{"formula": "YB2C2", "sg": "P4/mbm", "xc": "r2SCAN", "λ_dip (reflectance) [nm]": 460, "dip reflectance [%]": 20}
{"formula": "Cu2SnS3", "sg": "Cc", "xc": "r2SCAN", "λ_dip (reflectance) [nm]": 530, "dip reflectance [%]": 23}
{"formula": "Tm2Zn17", "sg": "R-3m", "xc": "r2SCAN", "λ_dip (reflectance) [nm]": 600, "dip reflectance [%]": 58}
{"formula": "DyZnTl", "sg": "P6_3/mmc", "xc": "r2SCAN", "λ_dip (reflectance) [nm]": 520, "dip reflectance [%]": 45}
{"formula": "Rh2NbGe", "sg": "I4/mmm", "xc": "r2SCAN", "λ_dip (reflectance) [nm]": 700, "dip reflectance [%]": 51}
{"formula": "Sc2CoZn", "sg": "Fm-3m", "xc": "r2SCAN", "λ_dip (reflectance) [nm]": 740, "dip reflectance [%]": 37}
{"formula": "La3Mg7Ge4", "sg": "C2/m", "xc": "r2SCAN", "λ_dip (reflectance) [nm]": 480, "dip reflectance [%]": 51}
{"formula": "Rh2Ga", "sg": "P6_3/mmc", "xc": "r2SCAN", "λ_dip (reflectance) [nm]": 690, "dip reflectance [%]": 58}
{"formula": "CaMgPtSn", "sg": "Cmc2_1", "xc": "r2SCAN", "λ_dip (reflectance) [nm]": 520, "dip reflectance [%]": 43}
{"formula": "MgZnAl", "sg": "Imma", "xc": "r2SCAN", "λ_dip (reflectance) [nm]": 570, "dip reflectance [%]": 79}
{"formula": "TaVMoFe", "sg": "F-43m", "xc": "r2SCAN", "λ_dip (reflectance) [nm]": 490, "dip reflectance [%]": 54}
{"formula": "Sc3RuPd2Ga3", "sg": "P-62m", "xc": "r2SCAN", "λ_dip (reflectance) [nm]": 660, "dip reflectance [%]": 44}